DFT results

We ran LDA on a sheet of 2H-lanthanum dibromide (4 layers) and found that its cleavage energy is 0.15 J/m2.
We ran HSE06 on gallium(III) sulfide [Imm2, #44] and found that its calculated band gap is 2.63 eV. In the lab, Ga2S3 (α, monoclinic, Cc) shows an optical gap of 3.44 eV.